Calculated properties

Formula & Space group & System & Theory & Remark & Result \\
\hline
monoclinic ZrO2 & P21/c & Au on Zr's site, charge -2, spin 1/2, about C1 symmetry, nucleus: O with 4 Zr at 2.11 to 2.28 Å, 4.49 Å from the atom with the most spin & PBEsol on HSE06 geometries & - & ¹⁷O hyperfine coupling (A$_{xx}$ + A$_{yy}$ + A$_{zz}$)/3 -4.86 MHz; ¹⁷O dipolar hyperfine coupling T (A∥ = a$_{iso}$ + 2T) -2.00 MHz; ¹⁷O quadrupolar coupling constant C$_Q$ -0.73 MHz; Voronoi atomic spin population ρ 0.013 electrons \\
O-vacancy defect in a-In-Si-Zn-O of metal composition In:Si:Zn = 3:1:2 (atomic) & - & - & HSE06 hybrid DFT & a learned potential made the glass; probably too shallow; leaves out levels buried in the valence band; some of its traps are shallow in r2SCAN, and may ionise in a larger cell & site-to-site spread (SD) of the occupied defect Kohn-Sham eigenvalue, charge state 0 0.37 eV \\
gaseous LaCpH & - & name: (cyclopentadienyl)hydridolanthanum & ωB97M-V//ωB97X-D3(BJ) & not checked against measurements & IP_ad 4.88 eV \\
Rh(111) (clean) & - & loss peak (mostly the umbrella of CH3 bonded to Al) in the infrared difference spectrum (after less before, reacting groups only, field normal to the surface, 20 cm-1 line width) of the step Cl* + AlMe2* → AlMe2Cl (earlier: AlMe2Cl monomer dissociates at its bond to Cl), 1.0 nm² cell & r2SCAN+rVV10 & not checked against measurements; the product may have lower forms & IR int. loss (normalized per cell, height-matched single line) 5.4 km/mol \\
amorphous InGaZnO_x (In/Ga/Zn molar ratio 10/1/1) & - & O atom (neighbours In at 2.07 Å (which has 5 O), In at 2.18 Å (6 O), In at 2.18 Å (6 O); 1.93 Å from the defect) at an O vacancy (charge +2; the missing O was bonded to 4 In; nearest metals In at 2.1 Å, In at 2.2 Å, In at 2.5 Å, In at 2.7 Å and In at 3.0 Å), 1 eV broadening, energy scale calibrated to ZnO's measured peak & r2SCAN with half a core hole & not checked against measurements; a learned potential made the glass; includes a lasting rearrangement of the glass & σ$_{peak}$ (O K-edge absorption, 1st of 4 peaks) 1.17 Mb; O K-edge absorption cross section at the 2nd of 4 peaks 0.67 Mb; O K-edge XANES peak cross-section (peak 3 of 4) 0.78 Mb; O K-edge XAS peak cross-section (peak 4 of 4) 0.51 Mb \\
MgO & Fm-3m & $\mathrm{B_{Mg}}$–$\mathrm{Li_{Mg}}$, charge +1, spin 1/2, about Cs symmetry, nucleus: O with 6 Mg at 2.08 to 2.14 Å, 2.89 Å from the atom with the most spin, mean of 2 alike & HSE06 hybrid DFT & HSE06, which gave the structure, may spread the hole too far & p contribution to the site's PAW-sphere spin magnetisation 0.032 electrons \\
amorphous Ga-Zn-O with Ga:Zn = 5:1 & - & O atom (of a hydroxyl; neighbours Ga at 1.96 Å (which has 5 O), Ga at 1.97 Å (5 O); H at 1.005 Å; 1.01 Å from the defect) at interstitial H (charge +1; as a hydroxyl; nearest metals Ga at 2.3 Å, Ga at 2.4 Å, Ga at 2.5 Å, Ga at 2.6 Å and Ga at 3.4 Å), 1 eV broadening, energy scale calibrated to ZnO's measured peak & LAK with a full core hole on r2SCAN geometries & such values missed their lab check; a learned potential made the glass; includes a lasting rearrangement of the glass & leading-edge position of the O K-edge XAS at σ$_{abs}$ = 0.25 Mb 533.67 eV; intensity-weighted mean energy of the O K-edge absorption (528–548 eV) 539.85 eV; 1st peak energy in O K-XANES (of 4 peaks) 535.3 eV; O K-edge NEXAFS peak energy (2nd peak out of 4) 537.2 eV; position of the 3rd of 4 oxygen K-edge X-ray absorption peaks 539.6 eV; location of the 4th of 4 maxima in the O K-edge absorption cross-section 543.2 eV \\
ferroelectric Pca2_1 Hf$_{0.5}$Zr$_{0.5}$O$_2$(001) film sandwiched between Ti-terminated TiN(111) electrodes under short-circuit conditions & - & 8 cation planes thick, ordered alloy, rock-salt TiN strained to fit the film, abrupt single-domain model, polarization counted from cubic fluorite, polarized from bottom to top, with one added H atom between cation planes 2 and 3 from the bottom, one per 79 Å², neutral cell & RPBE on r2SCAN+rVV10 geometries & not checked against measurements; the defect may be spread over several sites; the film became distorted at an interface & ΔE$_f$(added H), H$_2$ reference at 0 K, uncorrected 0.93 eV \\
α-cristobalite SiO$_2$(101) with 4.9 single Si-OH groups per nm² & - & reaction O-Ni(dmamp)* + H2O → O-Ni(OH)* + Hdmamp (co-reactant's ligand exchange; following O-H* + Ni(dmamp)2 → O-Ni(dmamp)* + Hdmamp; the grafted Ni is bonded to one O and one OH of the surface; dmamp = 1-dimethylamino-2-methyl-2-propoxo), 1.63 nm² cell & transition-state theory on ωB97M-V//r2SCAN+rVV10 & r2SCAN+rVV10 missed its lab check on barriers; a lower path may exist; a spin crossing wasn't calculated; its electronic state is in doubt; the products lie above the transition state; the reference surface isn't in its lowest form; the reference surface relaxed to a lower form & common logarithm of the barrier-crossing frequency per free site, in s⁻¹, from the gas at 1 Torr and 100 °C -0.1; common logarithm of the barrier-crossing frequency per free site, in s⁻¹, from the gas at 1 Torr and 200 °C 0.3; common logarithm of the barrier-crossing frequency per free site, in s⁻¹, from the gas at 1 Torr and 300 °C 0.5; common logarithm of the barrier-crossing frequency per free site, in s⁻¹, from the gas at 1 Torr and 400 °C 0.7 \\
intermediate in the aqueous cleavage of the Si-C bond of Si(OH)3-C6H5 (a cluster model of a low-k film, as made or after a plasma) by F⁻ & - & 3 further explicit waters, etchant at 1 mol/L, associative path; at this point: adduct & ωB97M-V/SMD//B3LYP-D4 & - & Wiberg index of the scissile Si–C bond to the leaving group 0.69; intrinsic atomic orbital partial charge on the central silicon atom 1.81 e; IAO partial charge of the leaving carbon atom -0.42 e; Wiberg bond index of the newly formed Si–F bond 0.44 \\
capacitor at V = 0 (film: wurtzite Al$_{0.67}$Sc$_{0.33}$N (0001), both electrodes: TiN (111) with Ti termination) & - & 8 cation planes thick, ordered alloy with zigzag chains of the rarer cation, rock-salt TiN strained to fit the film, single domain, with Al in place of the metal of the electrode's first plane at its top interface, polarized away from the top interface & LDA on r2SCAN+rVV10 geometries & the same calculation in HSE06 missed its lab check; the electrode is strained by up to 5.6%; an interface reacted & n-type Schottky barrier with polarisation pointing away from the interface 0.33 eV; electron injection barrier at the electrode to which the polarization points 1.39 eV; p-type SBH (polarization away from the interface) 2.43 eV; E$_F$ − E$_V$ at the interface that the polarisation points towards 1.37 eV \\
Mo & Im-3m & ordered alloy with Mn substituting for 1 of 16 Mo atoms, neutral Mo15Mn cell of symmetry Pm-3m, in tension along [100], other stresses relaxed & r2SCAN meta-GGA & - & deformation energy ΔE at 13.4% strain in tension 222.6 meV/atom; deformation energy ΔE at 15% strain in tension 263.4 meV/atom; deformation energy ΔE at 17.5% strain in tension 321.9 meV/atom \\
sapphire (Al$_2$O$_3$) & - & $\mathrm{Co_{Al}}$, net spin 2 μB at charge 0 and 3 μB at charge -1, in a metastable form at charge 0 & HSE06 + one-dimensional multiphonon theory & a lower electronic state was found; from an extrapolated curve; other routes probably dominate; such values missed their lab check badly, and real capture can be far faster & direct non-radiative multiphonon capture cross-section for holes at 300 K, defect initially in charge state -1 4.4e-19 cm²; direct non-radiative multiphonon capture cross-section for holes at 150 K, defect initially in charge state -1 5e-19 cm²; direct non-radiative multiphonon capture cross-section for holes at 450 K, defect initially in charge state -1 6.5e-19 cm²; hole capture coefficient C$_p$ at 300 K by direct multiphonon capture, initial charge state -1 3.5e-12 cm³/s; E$_a$ of the hole-capture cross-section σ$_p$(T) around 300 K (initial charge state q = -1) 0.01 eV \\
gas-phase adduct of Si(OCH$_3$)$_2$(OH)$_2$ with H$_2$O preceding protonolysis to Si(OCH$_3$)(OH)$_3$ and CH$_3$OH & - & singlet & ωB97X-D3(BJ) & - & entropy with respect to the infinitely separated reactants (298 K, 1 bar) -137.1 J/(mol K); q$_{Hirshfeld}$ (first reactant fragment) -0.03 e \\
single interstitial La atom in a-GeO$_2$ & - & Fermi level at mid-gap & r2SCAN meta-GGA & not checked against measurements; a learned potential made the glass & ground-state charge state 1 e \\
single He atom inserted into amorphous Ti$_{35}$Al$_{15}$N$_{50}$ & - & mean over cells, without zero-point energy & RPBE on rescaled r2SCAN geometries & not checked against measurements; the glass itself settled at a site, which makes this unsure; a most stable site has a host atom moved to another place, and a lower one may have been missed; a learned potential made the glass & E$_{sol}$ per atom at the most stable site, He gas reference 0.79 eV \\
fluorinated monoclinic ZrO2(-111), with 18.0 F per nm² & - & reaction Zr(C2H5)2* + 2 F* → Zr vacancy + ZrF2(C2H5)2(g) at a top Zr atom (originally bonded to 6 F; already out on the surface, 6.4 Å from its lattice site), in a rebuilt form of the surface, 1.33 nm² cell & RPBE//r2SCAN+rVV10 & not checked against measurements; the surface has many rebuilt forms, and lower ones may exist; the surface is metastable, as it has a lower form & etch product desorption energy -0.14 eV \\
amorphous In$_2$O$_3$ & - & O atom (bonded to 4 In; 2.88 Å from the defect) at an O vacancy (charge +2; the missing O was bonded to 3 In; nearest metals In at 2.1 Å, In at 2.2 Å, In at 2.4 Å, In at 2.8 Å and In at 3.3 Å) & HSE06 on r2SCAN geometries & such values missed their lab check; a learned potential made the glass & C_Q(¹⁷O) 2.80 MHz \\
zinc-blende SiC & - & $\mathrm{B_{Si}}$–$\mathrm{B_{Si}}$, 3C polytype, charge -1, spin 1/2, about Cs symmetry, nucleus: C with 1 B at 1.67 Å and 2 Si at 1.87 Å, with the most spin & HSE06 hybrid DFT & - & A(¹³C) principal value (smallest in magnitude) 16.9 MHz; ¹³C hyperfine principal value A$_2$ (intermediate in magnitude) 17.5 MHz; largest-magnitude principal value of the ¹³C hyperfine tensor 178 MHz; core-polarization correction to the ¹³C Fermi-contact hyperfine coupling -61.4 MHz \\
a shorted capacitor of wurtzite Al0.67Sc0.33N (0001) between Pt(111) electrodes & - & 8 cation planes thick, ordered alloy with zigzag chains of the rarer cation, fcc Pt strained to fit the film, abrupt single-domain model, polarized from bottom to top, with one N vacancy in the layer of cation plane 6 from the bottom, one per 55 Å², neutral cell & PBEsol on r2SCAN+rVV10 geometries & not checked against measurements & energy of vacancy formation (uncorrected, N$_2$ reservoir at 0 K) 3.55 eV \\
AlNi & Pm-3m & H_Al-derived rearranged defect & PBEsol + defect scattering theory & not checked against measurements; a host atom left its site as it relaxed; another form has nearly the same energy & Δρ$_0$/c in the dilute limit 8.17 μΩ cm per at.% \\
AlNi$_3$ & Pm-3m & random substitution of aluminum by nickel, 2.9 per 100 lattice sites, or 12% of the Al sites, begun with parallel moments, atoms at rest, averaged over directions & LDA + Kubo-Greenwood on PBEsol geometries & the extrapolation to zero broadening is over 20% unsure; spin-orbit coupling, which is left out, would probably raise it; functionals differ widely on it; any ferromagnetism of this host is weak, and may not be real & ρ$_0$↑ (↑ = spin parallel to the starting moments) 82 μΩ-cm; residual electrical resistivity of the down-spin subband alone (initial moments taken as spin up) 82 μΩ-cm \\
amorphous In-Ga-Zn oxide (In:Ga:Zn = 3:2:1) & - & Zn atom (neighbours O at 1.97, 2.04, 2.09 and 2.25 Å; H at 1.73 Å; nearest metal Zn at 3.16 Å; 1.73 Å from the defect) at interstitial H (charge -1; as H on metal; nearest metals Zn at 1.7 Å, In at 2.0 Å, Ga at 3.0 Å, In at 3.3 Å and Zn at 3.4 Å) & r2SCAN ΔSCF & not checked against measurements; a learned potential made the glass; usually not the lowest form at this charge; includes a lasting rearrangement of the glass; without the cell's charged background, about 0.2 eV higher per unit of positive charge & Zn 2p XPS binding energy shift vs. the mean over Zn atoms in the defect-free film -0.20 eV \\
monoclinic Ga$_2$O$_3$ & - & $\mathrm{Fe_{Ga}}$–$\mathrm{Zr_{Ga}}$, in its lowest form at each charge & HSE06 hybrid DFT & the supercell may bias an open shell's anisotropy; not checked against measurements & formation energy change ΔE$_{form}$ at the VBM for defect charge +1 and a -1.5% hydrostatic change in cell volume 172 meV; formation energy change ΔE$_{form}$ at the VBM for defect charge +1 and a +1.5% hydrostatic change in cell volume -168 meV; change in defect formation energy at -2% biaxial strain in the (001) plane for charge state +1, with the Fermi level at the VBM 316 meV; change in defect formation energy at +2% biaxial strain in the (001) plane for charge state +1, with the Fermi level at the VBM -224 meV; change in defect formation energy at -1% strain under uniaxial stress along [100], charge state +1, Fermi level at the VBM 32 meV; change in defect formation energy at +1% strain under uniaxial stress along [100], charge state +1, Fermi level at the VBM -29 meV \\